DFT results

1. amorphous Ge33Te61Se6: r²SCAN+rVV10 (remark: a learned potential made the glass; this method failed its lab check; its conductivities tend to be low) harmonic (Allen-Feldman) thermal conductivity at 100 K 0.126 W/mK, harmonic (Allen-Feldman) thermal conductivity at 150 K 0.131 W/mK, harmonic (Allen-Feldman) thermal conductivity at 200 K 0.133 W/mK, harmonic (Allen-Feldman) thermal conductivity at 250 K 0.134 W/mK, harmonic (Allen-Feldman) thermal conductivity at 400 K 0.135 W/mK, harmonic (Allen-Feldman) thermal conductivity at 500 K 0.135 W/mK
2. a-ZnWSnOx (Zn:W:Sn = 69:19:12): r²SCAN+rVV10 (remark: a learned potential made the glass) mass density 6.23 g cm⁻³
3. a-Si-Ca-O-N (cation ratio Si:Ca = 66:34, N/(N+O) = 0.59): r²SCAN+rVV10 (remark: a learned potential made the glass) average Ca Born effective charge Z* 2.41 e, average N Born effective charge Z* -2.34 e, average O Born effective charge Z* -2.01 e, average Si Born effective charge Z* 3.05 e
4. amorphous As12S48Se40: r2SCAN (remark: a learned potential made the glass) low-frequency dielectric constant 7.171
5. a-ZrYSiOx (Zr:Y:Si = 71:15:14): r²SCAN with HSE06's shift (remark: a learned potential made the glass) calculated Tauc optical gap 5.144 eV, refractive index at 633 nm 2.079
6. amorphous silicon zinc oxide (Zn/(Si+Zn) = 0.22): r²SCAN+rVV10 (remark: a learned potential made the glass) mass density 2.605 g cm⁻³, Young's modulus E 57.728 GPa, average cation coordination 3.940, average bond length d_avg 1.692 Å, formation energy per atom -2.712 eV/atom
7. a-TaSiTeOx (Ta:Si:Te = 54:10:36): r²SCAN+rVV10 (remark: a learned potential made the glass) electronic dielectric constant 4.13, εs 17.3
8. a-NbTaTiTeOx (Nb:Ta:Ti:Te = 35:24:16:25): r²SCAN+rVV10 (remark: a learned potential made the glass) electronic dielectric constant 4.61, εs 24.9
9. a-As–S (29 at.% As and 71 at.% S): r²SCAN+rVV10 (remark: a learned potential made the glass; this method failed its lab check; its conductivities tend to be low) AF thermal conductivity at 300 K 0.174 W/mK, thermal diffusivity (300 K) 0.125 mm²/s
10. a-Ge–As–Te–Se (46 at.% Ge, 17 at.% As, 24 at.% Te and 13 at.% Se): r²SCAN+rVV10 (remark: a learned potential made the glass) mass density 5.22 g cm⁻³
11. a-Hf-Y-Al-La-O-N (cation ratio Hf:Y:Al:La = 48:20:17:15, N/(N+O) = 0.5): r²SCAN+rVV10 (remark: a learned potential made the glass) mass density 7.34 g cm⁻³
12. amorphous Sn62In26Zn12 oxide: r²SCAN+rVV10 (remark: a learned potential made the glass) mass density 6.54 g cm⁻³
13. a-SiZnAlOx (Si:Zn:Al = 63:25:12): r²SCAN+rVV10 (remark: a learned potential made the glass) mass density 2.86 g cm⁻³
14. a-SiZnAlOx (Si:Zn:Al = 70:24:6): r²SCAN+rVV10 (remark: a learned potential made the glass) electronic dielectric constant 2.37, εs 5.45
15. a-SrTiO (atomic ratio Sr:Ti:O = 20:20:60), point defect Clᵢ, averaged over sites: HSE06 (remark: this method failed its lab check; a learned potential made the glass) (+/0) donor level above the valence band 1.95 eV, (+/0) donor level below the conduction band 2.86 eV, (0/−) acceptor level above the valence band 1.18 eV, (0/−) acceptor level below the conduction band 3.63 eV, (+/−) transition level above the valence band 1.56 eV, (+/−) transition level below the conduction band 3.24 eV
16. amorphous Ga11Si5S58.8Se25.2: a learned potential mass density 2.807 g cm⁻³, total atomic number density 35.338 atoms/nm³, average CN 2.365
17. a-SnGeWAlOx (Sn:Ge:W:Al = 50:28:17:5): r²SCAN+rVV10 (remark: a learned potential made the glass; this method failed its lab check; its conductivities tend to be low) harmonic (Allen-Feldman) thermal conductivity at 600 K 0.714 W/mK
18. a-TaO (atomic ratio Ta:O = 28.6:71.4), point defect V_O, averaged over sites: r2SCAN (remark: the same calculation in HSE06 failed its lab check; a learned potential made the glass) (0/2−) transition level above the valence band 3.82 eV
19. a-TiZrYLuOx (Ti:Zr:Y:Lu = 38:28:21:13): r²SCAN+rVV10 (remark: a learned potential made the glass) harmonic specific heat at 100 K 0.182 J/g·K, harmonic specific heat at 150 K 0.285 J/g·K, harmonic specific heat at 200 K 0.365 J/g·K, harmonic specific heat at 250 K 0.424 J/g·K, harmonic specific heat at 300 K 0.466 J/g·K, harmonic specific heat at 400 K 0.520 J/g·K
20. a-Si-Y-O-N (cation ratio Si:Y = 72:28, N/(N+O) = 0.48): r²SCAN+rVV10 (remark: a learned potential made the glass) harmonic specific heat at 500 K 0.746 J/g·K, harmonic specific heat at 600 K 0.791 J/g·K
21. a-In–Ge–Te–Se (11 at.% In, 44 at.% Ge, 19 at.% Te and 26 at.% Se): r²SCAN with HSE06's shift (remark: a learned potential made the glass) refractive index at 1550 nm 4.466
22. a-C:H (19 at.% H, mass density 3.125 g cm⁻³): r²SCAN+rVV10 (remark: a learned potential made the glass; the glass is under strong stress; this method failed its lab check; its conductivities tend to be low) harmonic (Allen-Feldman) thermal conductivity at 100 K 0.437 W/mK, harmonic (Allen-Feldman) thermal conductivity at 150 K 0.870 W/mK, harmonic (Allen-Feldman) thermal conductivity at 200 K 1.33 W/mK, harmonic (Allen-Feldman) thermal conductivity at 250 K 1.77 W/mK, harmonic (Allen-Feldman) thermal conductivity at 400 K 2.79 W/mK, harmonic (Allen-Feldman) thermal conductivity at 500 K 3.23 W/mK
23. a-Ge–Si–Se–S (5 at.% Ge, 26 at.% Si, 56 at.% Se and 13 at.% S): r²SCAN+rVV10 (remark: a learned potential made the glass; its conductivities tend to be high) Cahill-Watson-Pohl minimum thermal conductivity at T = 300 K 0.28 W/mK, Cahill–Pohl κ_min in the high-temperature limit 0.28 W/mK, longitudinal speed of sound 2.36 km/s, transverse sound velocity 1.32 km/s
24. a-HfZrTaAlOx (Hf:Zr:Ta:Al = 52:24:15:9): r²SCAN+rVV10 (remark: a learned potential made the glass) harmonic specific heat at 100 K 0.130 J/g·K, harmonic specific heat at 150 K 0.197 J/g·K, harmonic specific heat at 200 K 0.250 J/g·K, harmonic specific heat at 250 K 0.290 J/g·K, harmonic specific heat at 300 K 0.320 J/g·K, harmonic specific heat at 400 K 0.358 J/g·K